{"formula": "Ta(PO4)2", "sg": "Pnma, #62", "xc": "r²SCAN", "net spin magnetic moment including spin–orbit interaction [μB per formula unit]": 1.00}
{"formula": "NH4TlCl4", "sg": "I41/a, #88", "xc": "r²SCAN+rVV10", "shortest N–H distance [Å]": 1.03, "shortest H–Cl distance [Å]": 2.31, "shortest Tl–Cl distance [Å]": 2.46}
{"formula": "SrPdIn", "sg": "Pbcm", "xc": "r²SCAN", "worst-axis ρ_0λ [×10⁻¹⁶ Ω m²]": 72.4}
{"formula": "CuTeF6", "sg": "C2/c", "xc": "r²SCAN", "effective mass of electrons [m_0]": 7.00}
{"formula": "PdSi4P4", "sg": "P1", "xc": "r²SCAN", "bulk modulus B_0 [GPa]": 97}
{"formula": "HfZr2In", "sg": "P4/mmm, #123", "xc": "r²SCAN", "mean atoms-in-molecules (AIM) basin volume for Hf [Å³]": 22.2, "mean atoms-in-molecules (AIM) basin volume for Zr [Å³]": 20.9, "mean atoms-in-molecules (AIM) basin volume for In [Å³]": 26.8}
{"formula": "AgCu2NbSe4", "sg": "P-42m", "xc": "r²SCAN+rVV10", "ΔH_f [eV/atom]": -0.54}
{"formula": "CsK2Ga9", "sg": "I-4m2, #119", "xc": "r²SCAN shifted to the HSE06 gap", "calculated absorption threshold measured from the band-gap energy [eV]": 0.22, "direct-transition absorption onset at α = 10 × 10⁴ cm⁻¹ [eV]": 0.76, "linear absorption coefficient (direct transitions, 589 nm) [per μm]": 61, "photovoltaic efficiency limit of a 0.5 μm film from direct optical transitions [%]": 8.4}